Crystal  Symmetry  Case  Theory  Remark  Result
rock-salt AlAs  -  neutral As-on-Al antisite (As(Al)), 54-atom cell  PBEsol  doubtful  average DOS within approximately ±0.4 eV of the Fermi level 0.338 states/eV per atom
thiogallate-type Al2CdSe4  -  neutral Cd interstitial (Cd(i)), 35-atom cell, from the pure elements  PBEsol  -  E_form 2.89 eV
monoclinic O2Zr  -  neutral interstitial Li atom (Li(i)), 24-atom cell, Zr-rich  BLYP  doubtful: it includes the strain energy of another functional's geometry  E_form 1.06 eV
Al2NiPt  #139  Au replacing Pt (Au(Pt)), 1 in 8  AM05  doubtful: it includes the strain energy of another functional's geometry  substitution energy 1.42 eV
NiAs-type CrSb(11-20) surface  -  7.9 Å film  LDA  -  net spin moment 1.47 Bohr magnetons per atom
MgSnTe4Ti  #160  two-dimensional (2D) nanosheet, 1 layer  rev-vdW-DF2  doubtful: it includes the strain energy of another functional's geometry  ΔE_f -0.43 eV/atom
As3In5P2(11-20) surface  #160  6.5 Å film  PBE  -  ionization energy 5.02 eV
MgN2Zr  #166  In replacing Mg (In(Mg)), 1 in 7  PW91  -  substitution energy 3.11 eV
MgGeN2  P3m1  In substituting for Ge, 1 in 9  PBE  -  net spin magnetisation per cell 0.997 μB; maximum local spin moment 0.131 μB
BaO2  Pnma  F substituting for O (site 2 of 2), 1 in 16  r2SCAN  -  mean dopant–nearest-neighbour distance 2.551 Å; volume change per atom 7.844 %
C3NZr4  #221  neutral missing Zr atom (v(Zr)) (next to 4 C and 2 N), 32-atom cell, from the pure elements  r2SCAN+rVV10  doubtful: it includes the strain energy of another functional's geometry  E_form 7.29 eV
LiNaO6Ta2  #146  -  LDA  -  theoretical max. energy gap near E_F 3.263 eV; theoretical gap between the highest occupied and lowest unoccupied levels 3.263 eV
Cd2HgMg2Se4Te(100) surface  #5  4.8 Å film  PET-OMAD-S (machine-learned potential)  -  surface formation energy 0.55 J m⁻²
Fe2Se4V  #12  -  rev-vdW-DF2  -  net spin moment 0.88 Bohr magnetons per atom
SSeTe2Zn4  #111  neutral Te-on-S antisite (Te(S)), 32-atom cell  HSE06@PBE  -  theoretical max. energy gap near E_F 1.967 eV; theoretical gap between the highest occupied and lowest unoccupied levels 1.967 eV
ε-MoO3  -  Nb replacing Mo (Nb(Mo)), 1 in 8  rev-vdW-DF2  -  substitution energy -0.23 eV